First-principles data

## Si3CoPt4 [C2/m, #12]
PBEsol+DMFT results
long-time d-shell moment in the paramagnet (maximum over sites): 0.286 μB
largest equal-time local magnetic moment of any d shell: 1.379 μB
m*/m_band: 1.281

## V2FeIr3 [Cmmm, #65]
PBEsol+DMFT results
long-time d-shell moment in the paramagnet (maximum over sites): 0.848 μB
largest equal-time local magnetic moment of any d shell: 2.047 μB
m*/m_band: 1.518

## Ta2Ir3Co3 [Pm]
PBEsol+DMFT results
long-time d-shell moment in the paramagnet (maximum over sites): 0.299 μB
largest equal-time local magnetic moment of any d shell: 1.491 μB
m*/m_band: 1.365

## Cr3NbHf2N6 [P3m1, #156]
PBEsol+DMFT results
long-time d-shell moment in the paramagnet (maximum over sites): 2.490 μB
largest equal-time local magnetic moment of any d shell: 2.810 μB